Simulation summary

Compound & Symmetry & Theory & Result \\
\hline
KSc$_{17}$Se$_{25}$ & P1 & r2SCAN & density 4.49 g/cm³; energy above competing phases 54 meV/atom; cohesive energy 4.99 eV/atom; states at Fermi level 0.24 per eV per atom \\
AsO$_{2}$ (arsenic dioxide) & Pnma & r2SCAN+rVV10 & density 4.42 g/cm³; energy above competing phases -6 meV/atom; cohesive energy 4.20 eV/atom \\
GdHf3Ti7PO24 & P1 & r2SCAN & density 5.86 g/cm³; energy above competing phases 95 meV/atom; cohesive energy 6.88 eV/atom \\
RaSnO$_{3}$ & P6$_{3}$/mmc & r2SCAN+rVV10 & density 8.76 g/cm³; energy above competing phases 9 meV/atom; cohesive energy 5.19 eV/atom \\
Pt2Zn & I4/mmm & r2SCAN & density 17.37 g/cm³; energy above competing phases 17 meV/atom; cohesive energy 4.71 eV/atom; states at Fermi level 0.37 per eV per atom \\
Be$_{2}$AlCN & P6$_{3}$/mmc & r2SCAN & density 2.91 g/cm³; energy above competing phases 114 meV/atom; cohesive energy 5.43 eV/atom \\
Mg3Ga12As14 & P3m1 & r2SCAN & density 4.96 g/cm³; energy above competing phases 44 meV/atom; cohesive energy 3.21 eV/atom \\
TlNbSe2 & P-6m2 & r2SCAN+rVV10 & density 7.67 g/cm³; cohesive energy 4.45 eV/atom; states at Fermi level 0.484 per eV per atom \\
Hg$_{3}$CdTe$_{2}$S$_{2}$ & C2 & r2SCAN+rVV10 & density 7.21 g/cm³; energy above competing phases 58 meV/atom; cohesive energy 2.12 eV/atom \\
Na$_{4}$Li$_{3}$Ag$_{2}$Mg$_{3}$Te$_{8}$ & P1 & r2SCAN & density 4.16 g/cm³; energy above competing phases 33 meV/atom; cohesive energy 2.84 eV/atom \\
ThCu$_{2}$Zn$_{3}$ & P6/mmm & r2SCAN & density 9.39 g/cm³; energy above competing phases -18 meV/atom; cohesive energy 3.33 eV/atom; states at Fermi level 0.44 per eV per atom \\
LiV$_{3}$N$_{4}$ & P6$_{3}$/mmc & r2SCAN & density 5.21 g/cm³; energy above competing phases 100 meV/atom; cohesive energy 5.44 eV/atom; states at Fermi level 0.34 per eV per atom \\
ScTiNiSi2 & C2/m & r2SCAN & density 4.63 g/cm³; energy above competing phases 30 meV/atom; cohesive energy 5.38 eV/atom; states at Fermi level 0.45 per eV per atom \\
BaAg$_{5}$ & P6/mmm & r2SCAN & density 8.26 g/cm³; energy above competing phases -10 meV/atom; cohesive energy 2.89 eV/atom; states at Fermi level 0.56 per eV per atom \\
Ba$_{5}$Ag$_{2}$As$_{2}$S & C2/m & r2SCAN+rVV10 & density 4.86 g/cm³; energy above competing phases 170 meV/atom; cohesive energy 3.76 eV/atom \\
NiGaSb & F$\bar{4}$3m & r2SCAN & density 7.85 g/cm³; energy above competing phases 80 meV/atom; cohesive energy 3.57 eV/atom; states at Fermi level 0.34 per eV per atom \\
Ni$_{9}$Ir$_{2}$Zn & P$\bar{3}$m1 & r2SCAN & density 11.81 g/cm³; energy above competing phases 15 meV/atom; cohesive energy 4.83 eV/atom; states at Fermi level 1.06 per eV per atom \\
Y$_{3}$BiO$_{6}$ & Ia$\bar{3}$ & r2SCAN & density 6.14 g/cm³; cohesive energy 6.36 eV/atom \\
Cu6SeS2 & P41212 & r2SCAN & density 6.38 g/cm³; energy above competing phases 41 meV/atom; cohesive energy 3.69 eV/atom \\
Ti$_{9}$Cd$_{2}$Tl$_{2}$Al$_{2}$C$_{5}$ & R3m & r2SCAN+rVV10 & density 6.61 g/cm³; energy above competing phases 36 meV/atom; cohesive energy 5.56 eV/atom; states at Fermi level 0.37 per eV per atom \\
Lu$_{2}$HgO$_{4}$ & C2/m & r2SCAN & density 10.39 g/cm³; energy above competing phases 17 meV/atom; cohesive energy 5.78 eV/atom \\
Dy2NiSn6 & Cmmm & r2SCAN & density 8.42 g/cm³; energy above competing phases -9 meV/atom; states at Fermi level 0.32 per eV per atom \\
Zr2TeI2 & Cm & rev-vdW-DF2 & density 6.49 g/cm³; energy above competing phases 18 meV/atom; states at Fermi level 0.33 per eV per atom \\
Mn$_{5}$FeCo$_{6}$ & Cmmm & r2SCAN & density 8.26 g/cm³; energy above competing phases 60 meV/atom; cohesive energy 4.24 eV/atom; states at Fermi level 0.71 per eV per atom \\